Computed values

Compound  Case  Method  Remark  Result
Ru(0001) surface with a 1/4 ML p(2×2) oxygen adlayer in hcp hollow sites  C atom (bonded to 3 H and N; C-N 1.42 Å; one of 2 alike) of intact adsorbed HfCp(NMe2)3, surface concentration Γ = 0.99 nm⁻²  PBEsol ΔSCF on r²SCAN+rVV10 geometries  its lab check passed, but had no case like this  C 1s BE (vs. E_F, one-point calibration to experiment) 284.97 eV
a-SiO2 (4.1 OH/nm²)  C atom (in C7H11HfN; bonded to 3 H and N; one of 2 alike) of the adsorbed product of the step O-H* + O-Hf(C5H5)(NMe2)2* → (O)2Hf(C5H5)(NMe2)* + HNMe2 (earlier: HfCp(NMe2)3 binds at O-H and loses NMe2 as HNMe2), surface concentration Γ = 0.69 nm⁻²  r²SCAN ΔSCF on r²SCAN+rVV10 geometries  its lab check passed, but had no case like this; one small patch, and a learned potential made the glass; the surface is metastable, as it has a lower form; the product may have lower forms  C 1s XPS binding energy referred to the vacuum level of the surface before adsorption and calibrated to a single measured peak 291.25 eV
bare monoclinic HfO2(-111)  C atom (bonded to 2 H, C and Ga, and to Hf of the surface) of intact adsorbed GaEt3, coverage 0.76 per nm²  HSE06 ΔSCF on r²SCAN+rVV10 geometries  its lab check passed, but had no case like this  C 1s XPS binding energy referred to the vacuum level of the surface before adsorption and calibrated to a single measured peak 288.78 eV
α-Al2O3 (0001) (hydroxylated, bridging OH: 15.3 nm⁻²)  C atom (in a molecule with no bond to the surface; bonded to 3 H and C) of intact adsorbed EtOH, surface concentration Γ = 0.73 nm⁻²  r²SCAN ΔSCF on r²SCAN+rVV10 geometries  -  C 1s XPS binding energy referred to the vacuum level of the surface before adsorption and calibrated to a single measured peak 289.76 eV